We ran r²SCAN ΔSCF on an O atom (of a hydroxyl; neighbours Zn at 2.00 Å (which has 3 O), Zn at 2.04 Å (5 O); H at 0.968 Å; 0.97 Å from the defect) at interstitial H (charge -1; as a hydroxyl; nearest metals Zn at 2.5 Å, Zn at 2.5 Å, Zn at 3.2 Å, Ga at 3.6 Å and In at 3.6 Å) in low-density amorphous InGaZnO4 (4.75 g/cm³) (remark: a learned potential made the glass; metals trap two of the electrons, and in HSE06 such forms are almost never as stable as charge +1; without the cell's charged background, about 0.2 eV higher per unit of positive charge) and found that its core-level O 1s binding-energy shift (relative to its element's mean in the defect-free film) is 0.28 eV.